Simulation summary

Compound; Space group; Method; Remark; Formation energy per atom [eV per atom]
Ge2Pd2PtSiTi3; No. 38; r2SCAN-L; -; -0.70
Ir2MgY3; No. 123; GGA-PBEsol; -; -0.56
AuCu8Ni2; No. 12; r2SCAN+rVV10; doubtful: it includes the strain energy of another functional's geometry; 0.02
Ni8Ta5; No. 166; r2SCAN+rVV10; -; -0.22
Bi6S4Se2Te3; No. 8; r2SCAN+D3(BJ); -; -0.34
HfMgNiZn; No. 216; HSE; doubtful: it includes the strain energy of another functional's geometry; -0.22
NiPtTa4; No. 124; HSE; doubtful: it includes the strain energy of another functional's geometry; -0.37
Ag2HfRb2Te4; No. 21; GGA-PBEsol; -; -0.72
Ac2BiLi4Rb2Sb3; No. 8; r²SCAN; -; -0.95
AsNi5SeTe; No. 63; SevenNet-l3i5 (machine-learned potential); doubtful: it includes the strain energy of another functional's geometry; -0.25
AgAuIn; No. 129; GGA-PBEsol; -; -0.11
Al2GaRu12; No. 87; SOGGA; -; -0.03